RPBE ΔSCF on r2SCAN+rVV10 geometries gives a C atom (in C2H5S; bonded to 3 H and C) of the adsorbed product of the step EtSH → SEt* + H* (EtSH dissociates at a bond to H) on bare W(110) (coverage 0.88 per nm²) (remark: its lab check passed, but had no case like this; the product may have lower forms) a core-level C 1s binding energy (from the Fermi level, calibrated to one measured line) of 285.09 eV.
DFT (LDA) gives a stack of two identically oriented MoSe2 monolayers gliding from the AbA BcB to the AbA CaC arrangement (in-plane lattice strained +1% along both axes, site letters run upward, cations lowercase and anions uppercase) (remark: not checked against measurements; the LDA lacks long-range dispersion) an interlayer binding energy of 13.33 meV/Å².
r2SCAN on HSE06 geometries predicts that Al on Zr's site in HfZrO4 (Pc) (polar orthorhombic phase, Hf and Zr in alternate (001) planes, charge +1, spin 1, about C1 symmetry, nucleus: O with 2 Hf at 2.02 to 2.21 Å and 1 Zr at 2.15 Å, 2.65 Å from the atom with the most spin) (remark: a lower, rearranged state exists) has a quadrupole coupling eQVzz/h of ¹⁷O of 1.72 MHz and a net spin on the atom (in its Voronoi cell) of 0.078 electrons.
RPBE//r2SCAN+rVV10 predicts that the removal of one surface atom as SiF2(g) on half-OH, half-H terminated Si(100)-(2×1) surface (one of each per dimer, every OH on the same side of the row) with F in place of 3.4 OH per nm² (1.18 nm² surface cell) (remark: not checked against measurements; an upper bound) has a removal energy (at the easiest site found, with any ligands taken from the surface) of 4.30 eV.
rev-vdW-DF2 gives Al(N(CH3)3) adsorbed on Pt(111) a shortest bond from adsorbate Al to surface Pt of 2.37 Å, a Al-N bond length within the adsorbate of 1.98 Å and a C-N bond length within the adsorbate of 1.49 Å.
CCSD(T)//ωB97X-D3(BJ) gives gaseous YI2 (name: yttrium diiodide) (remark: not checked against measurements) a vertical ionization energy of 6.52 eV, an adiabatic ionization energy of 6.51 eV and an adiabatic electron affinity of 1.85 eV.
HSE06//r2SCAN+rVV10 gives the reaction O(surface) + F2(g) → 2 F(surface) + 1/2 O2(g) on fluorinated α-Al2O3(0001) surface bearing 15.3 bridging F/nm², after 2.9 O/nm² were each substituted by 2 F (1.37 nm² surface cell) (remark: not checked against measurements; a rebuilt layer, which a real surface needn't reach) a mean reaction energy (from zero up to this coverage) of -3.63 eV.
RPBE ΔSCF on r2SCAN+rVV10 geometries gives a Cl atom (bonded to Si) of intact adsorbed SiH2Cl2 on 0.25 ML O(hcp)/Ru(0001)-(2×2) (adsorbate coverage of 0.99 per nm²) (remark: not checked against measurements; at best metastable, as a reacted form is lower; the hole is probably overscreened in this small cell; a charge-transfer final state, so the main line may lie higher) a core-level Cl 2p3/2 binding-energy shift (relative to Cl bonded to Si in gaseous SiH2Cl2, after adding the adsorbate-free surface's work function) of -1.23 eV.
r2SCAN-D4//ωB97X-D3(BJ) gives gaseous Ir(OMe)⁺ (quartet, cation of: methoxoiridium) (remark: the doublet is spin-contaminated, so the true gap may differ much) an electronic energy of the doublet relative to the quartet of 0.31 eV.
DFT-HSE06 predicts that substitutional silicon on the nitrogen site in wurtzite gallium mononitride (charge 0, spin 1/2, about C1 symmetry, nucleus: N with 4 Ga at 1.93 to 1.97 Å, 3.26 Å from the atom with the most spin) has a net p spin on the atom (in its PAW sphere) of 0.051 electrons.
HSE06//r2SCAN+rVV10 gives the reaction O(surface) + H2S(g) → S(surface) + H2O(g) on initially bare wurtzite ZnO(10-10) in which 3.0 O per nm² have been substituted by S (1.34 nm² surface cell) (remark: not checked against measurements) a mean reaction energy (from zero up to this coverage) of -1.22 eV and a mean reaction energy (from 1.5 per nm² up to this coverage) of -1.20 eV.
DFT (LDA) predicts that gallium-doped wurtzite Al0.83Sc0.17N (33.3% of cation sites) (0 GPa, one Al24Ga16Sc8N48 quasirandom supercell, spatially uniform +P to −P switching through P6_3/mmc) has a spontaneous polarization (half the charge switched along c) of 127.4 μC/cm².
ωB97M-V/C-PCM//B3LYP-D4 predicts that H3PO4-assisted hydrolysis of the Si–N bond in the silicon nitride cluster model Si(NH2)2(OH)-N(SiH3)2 in aqueous solution (microsolvated by 3 extra waters, 1 mol/L etchant, associative route) (remark: this method missed its lab check) has a Gibbs energy of the third intermediate relative to the separated reactants (adduct, 25 °C) of -34.1 kJ/mol, a Gibbs energy of the fourth intermediate relative to the separated reactants (adduct, 25 °C) of -50.2 kJ/mol, a Gibbs energy of the fifth transition state relative to the separated reactants (Si-O breaks, 25 °C) of -14.8 kJ/mol, a Gibbs energy of the fifth intermediate relative to the separated reactants (adduct, 25 °C) of -41.6 kJ/mol, a Gibbs energy of the sixth transition state relative to the separated reactants (Si-O forms, 25 °C) of -0.2 kJ/mol and a Gibbs energy of the sixth intermediate relative to the separated reactants (adduct, 25 °C) of -8.4 kJ/mol.
HSE06-D3(BJ)//r2SCAN+rVV10 gives the reaction MoCl5 → MoCl4* + Cl* (with one of the surface's O pulled off it and onto the Mo in the product's settled form) on a-Ta2O5 with a surface OH coverage of 4.7 per nm² (1.27 nm² supercell) (remark: not checked against measurements; one patch of a glass that a learned potential made; other bonds change too; the slab has a lower form) a reaction energy (from the separated reactants to the adsorbed products, with the surface annealed) of -3.15 eV.
B2GP-PLYP-D3(BJ)//ωB97X-D3(BJ) gives the dissociation of an isolated SeI2 molecule into SeI and I⁻ upon capture of a free electron (remark: not checked against measurements) a thermochemical threshold energy at 0 K of -1.41 eV.
DFT-r2SCAN predicts that an O atom (bonded to 3 Ga; 3.14 Å from the defect) at an O vacancy (charge 0; the missing O was bonded to 3 Ga; nearest metals Ga at 1.3 Å, Ga at 1.8 Å, Ga at 1.9 Å, Ga at 3.2 Å and Ga at 3.4 Å) in a-Ga2O3 (remark: not checked against measurements; a learned potential made the glass; includes a lasting rearrangement of the glass; with the core hole its sign may differ) has an initial-state O 1s binding-energy shift (relative to its element's mean in the defect-free film) of 0.12 eV and an initial-state O 1s binding-energy shift (relative to the same atom without the defect) of -0.02 eV.
detailed balance with unit sticking on r2SCAN+rVV10//rev-vdW-DF2 gives cyclo[CH2CH2CH2CH2CH2] adsorbed on Ru/Si-terminated CsCl-type RuSi(110) (remark: the same calculation in rev-vdW-DF2 missed its lab check on binding energies) a log10 of the desorption rate constant in s⁻¹ (200 °C) of 9.5, a log10 of the desorption rate constant in s⁻¹ (300 °C) of 10.7 and a log10 of the desorption rate constant in s⁻¹ (400 °C) of 11.5.
ωB97M-V//ωB97X-D3(BJ) gives the formation of the (CH3)2CN⁺/H⁻ ion pair (cation rearranged) in electron collisions with free NiPr molecules (parent molecule: isopropylnitrene) (remark: not checked against measurements) a thermochemical threshold energy at 0 K of 6.59 eV.
a collision-limit estimate on PBE0-D3(BJ) predicts that the gas-phase reaction Mo(SiMe3)F5 → MoF5 + SiMe3 (remark: not checked against measurements) has a log10 of an upper bound on the high-pressure rate constant in s⁻¹ (200 °C) of 4.8, a log10 of an upper bound on the high-pressure rate constant in s⁻¹ (300 °C) of 7.4 and a log10 of an upper bound on the high-pressure rate constant in s⁻¹ (400 °C) of 9.2.
HSE06+rVV10 on r2SCAN+rVV10 geometries gives one Ta adatom on free-standing monolayer 1H-MoS2 carrying a columnar O double substitution of S (remark: the same calculation in r2SCAN+rVV10 missed its lab check; a lower state that displaces an atom of the sheet isn't counted) a binding energy (at its deepest site, against the free atom, positive if bound) of 5.64 eV and an energy relative to an adatom on the pristine sheet (at its deepest site) of -2.71 eV.
r2SCAN+rVV10//rev-vdW-DF2 gives A15 Nb3Al (Pm-3n) (remark: not checked against measurements) a harmonic free energy of formation at 200 °C of -0.220 eV/atom, a harmonic free energy of formation at 300 °C of -0.220 eV/atom and a harmonic free energy of formation at 400 °C of -0.220 eV/atom.
DFT-r2SCAN gives an In atom (bonded to 5 O; 3.83 Å from the defect) at interstitial H (charge -1; as a hydroxyl; nearest metals Zn at 2.4 Å, Ga at 2.4 Å, Zn at 2.7 Å, In at 3.1 Å and In at 3.3 Å) in a-InGaZnO4 (remark: such values missed their lab check, which had only other elements; a learned potential made the glass; metals trap two of the electrons, and in HSE06 such forms are almost never as stable as charge +1; includes a lasting rearrangement of the glass; the sign means little, as η is near 1) a quadrupole coupling C_Q of ¹¹⁵In of 119 MHz and a field-gradient asymmetry η of 0.97.
DFT-HSE06 gives C on Si's site next to interstitial H in beta-Si3N4 (P63/m) (in its lowest form at each charge) (remark: not checked against measurements) a change in formation energy at a hydrostatic volume change of -1.5% (charge -3, Fermi level at the valence band top) of 122 meV, a change in formation energy at a hydrostatic volume change of +1.5% (charge -3, Fermi level at the valence band top) of -143 meV, a change in formation energy at -2% biaxial strain in the (001) plane (charge -3, Fermi level at the valence band top) of 160 meV, a change in formation energy at +2% biaxial strain in the (001) plane (charge -3, Fermi level at the valence band top) of -461 meV, a change in formation energy at -1% strain under uniaxial stress along [100] in the most favourable orientation (charge -3, Fermi level at the valence band top) of -128 meV and a change in formation energy at +1% strain under uniaxial stress along [100] in the most favourable orientation (charge -3, Fermi level at the valence band top) of -142 meV.
harmonic transition-state theory on rev-vdW-DF2 predicts that the reaction CN* → C* + N* on Ni/Si-terminated NiSi(111) (remark: this method missed its lab check on barriers) has a log10 of the forward rate constant in s⁻¹ (200 °C) of -2.1, a log10 of the forward rate constant in s⁻¹ (300 °C) of 0.2 and a log10 of the forward rate constant in s⁻¹ (400 °C) of 1.8.